Computed values

| formula | system | functional | remark | result |
|---|---|---|---|---|
| MoO2Br2 adsorbed on Si-terminated Mo3Si(110) precovered with 7.4 Cl per nm² | 1.35 nm² cell | rev-vdW-DF2 | this method missed its lab check on clean surfaces; the layer rearranges into a higher form than its reference, and a lower one may exist | adsorption energy (negative values indicate binding) -1.29 eV |
| amorphous oxide with a metal composition of In:Ga:Zn = 1:4:1 | O atom (neighbours Ga at 1.86 Å (which has 4 O), Ga at 1.89 Å (4 O), Ga at 2.06 Å (4 O); H at 2.28 Å; 2.28 Å from the defect) at interstitial H (charge -1; as H on metal; nearest metals Ga at 1.7 Å, Ga at 1.8 Å, Ga at 2.6 Å, Zn at 2.7 Å and In at 3.1 Å) | DFT-r2SCAN | such values missed their lab check; a learned potential made the glass; usually not the lowest form at this charge | ¹⁷O C_Q 5.42 MHz; asymmetry parameter of the nuclear quadrupole interaction 0.33 |
| F–Si(100)(2×1) with one Si–F bond per dimer atom | S atom (in F4S, which has no bond to the surface; bonded to 4 F) of reacted SF6 (split into F4S (with no bond to the surface) and 2 × F (on Si)), coverage 0.85 per nm² | r2SCAN ΔSCF on r2SCAN+rVV10 geometries | not checked against measurements; other products may be lower | initial-state contribution to the sulfur 2p3/2 chemical shift from sulfur with 6 bonded fluorine neighbours in SF6 vapour -2.38 eV |
| amorphous Ga-Zn oxide (Ga:Zn = 2:1) | O atom (bonded to 2 Ga and 1 Zn; 2.75 Å from the defect) at an O vacancy holding two H (charge 0; as two H on metals; the missing O was bonded to 2 Ga and 1 Zn; nearest metals Ga at 1.7 Å, Ga at 1.9 Å, Zn at 2.0 Å, Zn at 3.0 Å and Ga at 3.1 Å) | LAK on r2SCAN geometries | such values missed their lab check; a learned potential made the glass | ¹⁷O C_Q 4.96 MHz |
| amorphous In-Ga oxide (In:Ga = 1:5) | O atom (bonded to 1 In and 2 Ga; 1.72 Å from the defect) at an O vacancy (charge +2; the missing O was bonded to 2 In and 2 Ga; nearest metals Ga at 1.7 Å, Ga at 2.2 Å, In at 2.5 Å, In at 2.9 Å and Ga at 3.1 Å) | DFT-r2SCAN | such values missed their lab check; a learned potential made the glass; includes a lasting rearrangement of the glass | ¹⁷O C_Q 4.52 MHz; asymmetry parameter of the nuclear quadrupole interaction 0.45 |
| gas-phase formation of Nb(PH2)Cl4 and HCl from NbCl5 and PH3 by protonolysis | - | PW6B95-D3(BJ)//ωB97X-D3(BJ) | the same calculation in ωB97M-V missed its lab check on activation energies | enthalpic barrier at 298 K from infinitely separated reactants along the singlet reaction path 78.4 kJ/mol |
| polar orthorhombic (Pca21) HfO2 with Ti on 12.5% of the cation sites | clamped to the polar phase's (001) plane at +2% biaxial strain, in its own lowest orientation, one quasi-random Hf28Ti4O64 cell | DFT-r2SCAN | not checked against measurements | calculated band gap Eg (counting any defect levels) 3.5 eV |
| bare Cu(111) slab | surface Cu atom (bonded to 3 Cu, and to C of the adsorbate; 1.9 Å above the adsorbate-free surface's top heavy atom) beside the adsorbed product of the step AlMe* → Al* + Me* (earlier: AlMe3 monomer dissociates at its bond to Me, then the fragment gives Me to the face), coverage 1.14 per nm² | r2SCAN on r2SCAN+rVV10 geometries | the product may have lower forms | Q_Bader of Cu (ground state) 0.19 e; final-state Bader charge of Cu, including the core-hole charge 0.65 e |